First-principles data

monoclinic SrZr2O5 in #14 / DFT-r2SCAN / calculated band gap Eg 3.94 eV
FePdSnGeS4 in P21/c / r2SCAN+rVV10 / calculated band gap Eg 0.80 eV
hexagonal CsBeVS3 in #194 / DFT-r2SCAN / calculated band gap Eg 0.55 eV
hexagonal La3CuS5 in #185 / DFT-HSE06 / calculated band gap Eg 2.52 eV
monoclinic CuNiRu2O6 in #7 / r2SCAN+U / calculated band gap Eg 0.00 eV
LaTa2NbN6 in Pnma / DFT-HSE06 / calculated band gap Eg 2.27 eV
RbSb in P212121 / DFT-HSE06 / calculated band gap Eg 1.13 eV [measured: band gap 0.88 eV]
monoclinic bismuth diselenide in #12 / r2SCAN+D4 / calculated band gap Eg 0.82 eV
HgInSe in R-3m / r2SCAN+rVV10 / calculated band gap Eg 0.70 eV
rutile stannic oxide / DFT-HSE06 / calculated band gap Eg 2.93 eV [measured: band gap 3.5 eV (n-type electrode)]
Mg2AsN3 in Cmc21 / DFT-HSE06 / calculated band gap Eg 4.10 eV
trigonal In6Si2O7 in #147 / DFT-r2SCAN / calculated band gap Eg 0.60 eV